Simulation summary

We ran r²SCAN+rVV10 on a single NO molecule on a free-standing h-BN monolayer with a pore formed by removing one six-membered ring and passivating each of the 6 edge atoms with one H (transition-state structure for through-plane transport) (remark: the molecule can also react with the sheet) and found that its centre-of-mass height above the mid-plane of the sheet is 0.18 Å, its in-plane c.m. offset from the middle of the defect is 0.18 Å, its acute angle between the line from the molecule's N to its O and the sheet's normal is 32 degrees, its net charge of the molecule from Bader analysis is -0.04 e, its minimum molecule–sheet distance d(O_mol–H_sheet) is 2.08 Å and its minimum molecule–sheet distance d(N_mol–H_sheet) is 2.27 Å.